Simulation summary

- MoGa2O6 in P42/mnm: BSE on r²SCAN O K-edge XLD 1.60 Mb, BSE depth of the lowest-energy O K-edge XAS peak below the CBM 0.6 eV
- AlOF in Pnma: BSE on r²SCAN O K-edge XLD 1.54 Mb, BSE depth of the lowest-energy O K-edge XAS peak below the CBM 0.1 eV
- VAgOF4 in P21/c: BSE on r²SCAN O K-edge XLD 3.75 Mb, BSE depth of the lowest-energy O K-edge XAS peak below the CBM 3.3 eV
- α-SrSiO3 in C2/c: BSE on r²SCAN O K-edge XLD 2.417 Mb, BSE depth of the lowest-energy O K-edge XAS peak below the CBM 0.5 eV
- Ag3SO4F in P-43m: BSE on r²SCAN O K-edge XLD 0.00 Mb, BSE depth of the lowest-energy O K-edge XAS peak below the CBM -3.2 eV
- In2Ba3O5Cl2 in I4/mmm: BSE on r²SCAN O K-edge XLD 1.47 Mb, BSE depth of the lowest-energy O K-edge XAS peak below the CBM -2.1 eV
- Bi2Sr2O2Se3 in C2/m: BSE on r²SCAN O K-edge XLD 4.00 Mb, BSE depth of the lowest-energy O K-edge XAS peak below the CBM 0.1 eV
- Li4O3H3Cl in P21/m: BSE on r²SCAN O K-edge XLD 2.16 Mb, BSE depth of the lowest-energy O K-edge XAS peak below the CBM 2.6 eV
- Na2BO4H4Cl in P4/nmm: BSE on r²SCAN O K-edge XLD 0.65 Mb, BSE depth of the lowest-energy O K-edge XAS peak below the CBM 2.3 eV
- As2S3O12 in P21/c: BSE on r²SCAN O K-edge XLD 5.03 Mb, BSE depth of the lowest-energy O K-edge XAS peak below the CBM 3.4 eV
- Zn2BaO3 in Immm: BSE on r²SCAN O K-edge XLD 1.54 Mb, BSE depth of the lowest-energy O K-edge XAS peak below the CBM -1.8 eV
- Pr2MoB2O9 in P-1: BSE on r²SCAN O K-edge XLD 2.56 Mb, BSE depth of the lowest-energy O K-edge XAS peak below the CBM -1.3 eV
- CuSmO2 in R-3m: BSE on r²SCAN O K-edge XLD 2.41 Mb, BSE depth of the lowest-energy O K-edge XAS peak below the CBM 0.8 eV
- β-sodium metaaluminate: BSE on r²SCAN O K-edge XLD 1.14 Mb, BSE depth of the lowest-energy O K-edge XAS peak below the CBM -0.9 eV
- magnesium chromate in Cmcm: BSE on r²SCAN O K-edge XLD 3.60 Mb, BSE depth of the lowest-energy O K-edge XAS peak below the CBM 3.5 eV
- Mg2ZnO3 in P-3m1: BSE on r²SCAN O K-edge XLD 1.18 Mb, BSE depth of the lowest-energy O K-edge XAS peak below the CBM -1.4 eV